wurtzite Al0.67Sc0.33N(0001) capacitor with short-circuited Mo(110) electrodes, 8 cation planes thick, ordered alloy with zigzag chains of the rarer cation, bcc Mo strained to fit the film, abrupt single-domain model, with 1/3 N removed for each outermost cation at its top interface, polarized away from the top interface, at the interface that the polarization points away from; r2SCAN+rVV10 (remark: not checked against measurements); areal density of contacts from the film's Sc to the electrode's Mo 18.1 per nm²; shortest length of contacts from the film's Sc to the electrode's Mo 2.62 Å; mean length of contacts from the film's Sc to the electrode's Mo 3.29 Å